Calculated properties

formula & symmetry & method & result \\
\hline
tetragonal Y$_{5}$Sr$_{2}$As$_{5}$ & I4/mmm & r2SCAN+rVV10 & lowest optical vibration 27 cm⁻¹; highest vibration at Γ, without the longitudinal shift 214 cm⁻¹; frequency of Sr in step with its own copies 73 cm⁻¹ \\
monoclinic SnTl$_{2}$S$_{3}$ & C2/m & r2SCAN+rVV10 & lowest optical vibration 9 cm⁻¹; highest vibration at Γ, with the longitudinal shift 380 cm⁻¹; frequency of Tl in step with its own copies 46 cm⁻¹ \\
triclinic AlRbSi$_{2}$Te$_{6}$ & P1 & r2SCAN+rVV10 & lowest optical vibration 42 cm⁻¹; highest vibration at Γ, with the longitudinal shift 390 cm⁻¹; frequency of Rb in step with its own copies 52 cm⁻¹ \\
rhombohedral silver bismuth selenide & - & r2SCAN+rVV10 & lowest optical vibration 66 cm⁻¹; highest vibration at Γ, with the longitudinal shift 163 cm⁻¹ \\
celestite (strontium sulfate) & - & r2SCAN+rVV10 & lowest optical vibration 27 cm⁻¹; highest vibration at Γ, with the longitudinal shift 1264 cm⁻¹; total width of the hyperbolic ranges 428 cm⁻¹; lowest polar vibration 49 cm⁻¹ \\
tetragonal BiRb$_{3}$Br$_{6}$ & P4$_{2}$/m & r2SCAN+rVV10 & lowest optical vibration 11 cm⁻¹; top vibration frequency 173 cm⁻¹ \\
rhombohedral ScLiSe$_{2}$ & R-3m & r2SCAN+rVV10 & lowest optical vibration 132 cm⁻¹; highest vibration at Γ, with the longitudinal shift 344 cm⁻¹; total width of the hyperbolic ranges 41 cm⁻¹ \\
monoclinic Pb$_{2}$NaSbTe$_{4}$ & C2/m & r2SCAN+rVV10 & lowest optical vibration 25 cm⁻¹; highest vibration at Γ, with the longitudinal shift 164 cm⁻¹ \\
CsK5O2I2 & P4/mmm & r2SCAN+rVV10 & lowest optical vibration 22 cm⁻¹; highest vibration at Γ, with the longitudinal shift 304 cm⁻¹; frequency of K in step with its own copies 112 cm⁻¹ \\
hexagonal BeN$_{3}$Cl & P-6 & r2SCAN+rVV10 & lowest optical vibration -36 cm⁻¹; highest vibration at Γ, with the longitudinal shift 2292 cm⁻¹ \\
LaB3O6 & C2/c & r2SCAN+rVV10 & lowest optical vibration 109 cm⁻¹; highest vibration at Γ, with the longitudinal shift 1566 cm⁻¹; total width of the hyperbolic ranges 740 cm⁻¹; lowest polar vibration 146 cm⁻¹ \\
TlCl3 & C2/m & r2SCAN+rVV10 & lowest optical vibration 38 cm⁻¹; highest vibration at Γ, with the longitudinal shift 258 cm⁻¹; total width of the hyperbolic ranges 75 cm⁻¹; lowest polar vibration 80 cm⁻¹ \\
orthorhombic thorium oxycarbonate (ThO(CO$_{3}$)) & Pmm2 & r2SCAN+rVV10 & lowest optical vibration 105 cm⁻¹; highest vibration at Γ, with the longitudinal shift 1617 cm⁻¹; total width of the hyperbolic ranges 711 cm⁻¹ \\
triclinic tungsten oxytribromide (WOBr$_{3}$) & P-1 & r2SCAN+rVV10 & lowest optical vibration 33 cm⁻¹; highest vibration at Γ, with the longitudinal shift 760 cm⁻¹ \\
monoclinic Al$_{2}$NaKSe$_{4}$ & C2 & r2SCAN+rVV10 & lowest optical vibration 38 cm⁻¹; highest vibration at Γ, with the longitudinal shift 429 cm⁻¹; frequency of Na in step with its own copies 110 cm⁻¹ \\
monoclinic lithium metaborate (LiBO$_{2}$) & P2$_{1}$/c & r2SCAN+rVV10 & lowest optical vibration 116 cm⁻¹; highest vibration at Γ, with the longitudinal shift 1608 cm⁻¹; total width of the hyperbolic ranges 755 cm⁻¹; lowest polar vibration 356 cm⁻¹ \\